compound	space group	case	theory	remark	result	observed
wurtzite GaAs	P63mc	-	HSE06@PBE	-	computed VBM–CBM gap 1.4 eV	GaAs (phase not stated): band gap = 1.42 eV (298 K, direct, high purity)
RuMoN2	R-3m	-	PET-OMat-S (machine-learned potential)	-	V/N 10 Å³/atom	-
Tm3Ni13B2	P6/mmm	-	DFT (PBE)	-	unit-cell parameter a 4.898 Å; cell length c 10.87 Å	a = 4.92 Å (298 K)
HfCoSi	F-43m	-2.25% biaxial strain in the (110) plane	DFT (PBE)	-	D(E) averaged from about 0.2 eV below to about 0.2 eV above EF 1.452 states/eV per atom; ⟨vF⟩ 1.735 10⁵ m/s; spin polarization ratio near the Fermi energy -20.10 %; max. atomic spin moment ms 0.323 μB	-
FeSi	C2/m	-	PET-OMat-S (machine-learned potential)	-	V/N 12 Å³/atom	-
As2PCl	P3m1	-	PBE+D3(BJ)	-	enthalpy of formation -0.1 eV per atom	-
alumotantite (AlTaO4)	-	-0.5% biaxial strain in the (001) plane	hybrid DFT (HSE06)	-	computed VBM–CBM gap 4.9 eV	-
HfVN2	P-6m2	-	DFT (PBEsol)	without LO-TO splitting	highest phonon wavenumber at q = 0 (without LO–TO splitting) 671 cm⁻¹	-
LiNa2CuTe2	P-6m2	-	AM05	-	computed VBM–CBM gap 0.7 eV	-
WMoO4	P-421m	-	MACE-MPA-0 (machine-learned potential)	doubtful: it relaxed to a cell whose proportions differ from the given one's by over 8%	V/N 13 Å³/atom	-
Na2Ag2SeTe	P4mm	-	PET-OMat-S (machine-learned potential)	-	elastic stiffness coefficient c44 13.71 GPa; ν_VRH 0.312; longitudinal sound velocity vl (polycrystalline) 3.087 km/s; isotropic aggregate VS 1.615 km/s; Debye temperature (elastic) 185.6 K	-
W2Se3Te	-	sheet, +1.5% uniaxial strain in its plane, at right angles to a shortest lattice vector	PBE0@PBE	doubtful	ionization potential 5.7 eV	-
δ-TiN	-	-	PET-OMAD-S (machine-learned potential)	without LO-TO splitting	highest phonon wavenumber at q = 0 (without LO–TO splitting) 533 cm⁻¹	-
Ga3N2Sb	P3m1	-	hybrid DFT (HSE06)	-	computed VBM–CBM gap 0.0 eV	-
PbMgSSe	P4/mmm	-	PET-OMat-S (machine-learned potential)	-	elastic stiffness coefficient c44 22.17 GPa; ν_VRH 0.253; longitudinal sound velocity vl (polycrystalline) 4.079 km/s; isotropic aggregate VS 2.345 km/s; Debye temperature (elastic) 266.6 K	-
EuPbS2	R-3m	-1.5% biaxial strain in the (0001) plane	DFT (PBE)	-	unit-cell parameter a 4.150 Å; cell length c 20.96 Å; calculated density 6.744 g/cm^3; mean nearest-neighbour distance 2.941 Å; minimum first-shell distance around Eu 2.916 Å; maximum distance from Eu to its first-shell neighbors 2.916 Å	-
NaSb2	Fd-3m	-	DFT (r2SCAN)	-	calculated density 4.894 g/cm^3; mean nearest-neighbour distance 3.357 Å; unit-cell parameter a 8.977 Å; avg. NN distance at the Sb site (6 neighbors) 3.174 Å	-
Fe7CoPtNi5	P4mm	-	PET-OMat-S (machine-learned potential)	-	enthalpy of formation -0.1 eV per atom	-
MgZnO2	P-4m2	-2.4% biaxial strain in the (110) plane, other dimensions held	WC	-	hole eff. mass (directional harmonic avg.) 0.818 m_0	-
WTi2VO8	Cmm2	-	DFT-LDA	doubtful	V/N 10 Å³/atom	-
SbGaSeTe2	R3m	-	DFT-LDA	doubtful: it includes the strain energy of another functional's geometry	enthalpy of formation -0.2 eV per atom	-
ScFeO3	R-3	on the lattice of GaFeO3	DFT (PBE)	-	mean nearest-neighbour distance 1.935 Å; avg. NN distance at the Sc site (6 neighbors) 2.079 Å	-
NaYF4	R-3m	+1% uniaxial strain along [0001]	PET-MAD-S 1.6 (machine-learned potential)	-	strain energy Es 0.277 meV/atom; uniaxial tensile stress (negative in compression) 0.641 GPa	-
W2Ta2Si3Ge	Pmm2	-	BLYP	doubtful: it relaxed to a cell whose proportions differ from the given one's by over 8%	D(E) averaged from about 0.2 eV below to about 0.2 eV above EF 0.535 states/eV per atom	-
Pt3LiPd	P21/m	-	DFT (PBEsol)	-	V/N 14 Å³/atom	-
LaPtBi	F-43m	on the lattice of DyPtBi	DFT (PBEsol)	-	longitudinal sound velocity vl (polycrystalline) 3.994 km/s; isotropic aggregate VS 1.948 km/s; Debye temperature (elastic) 223.9 K	-
GeSnSe4	-	nanosheet, on the lattice of ZrSnSe4	revPBE	-	electron affinity χ 5.5 eV	-
InYB2N4	Pmm2	-	PET-OMAD-S (machine-learned potential)	without LO-TO splitting	highest phonon wavenumber at q = 0 (without LO–TO splitting) 1118 cm⁻¹	-
MgHgTe2	R3m	-	DFT (r2SCAN)	-	computed VBM–CBM gap 0.6 eV	-
CsCl-type TiRu	-	+1.2% biaxial strain in the (111) plane	MACE-MPA-0 (machine-learned potential)	-	lowest optical-branch frequency at the BZ center (negative for an imaginary mode) 197.8 cm⁻¹	-
LiAg7	Fm-3m	-0.8% uniaxial strain along [110]	DFT-LDA	-	V/N 16 Å³/atom	-
WMo2	P-3m1	-	PET-MAD-S 1.6 (machine-learned potential)	-	lowest optical-branch frequency at the BZ center (negative for an imaginary mode) 158.5 cm⁻¹	-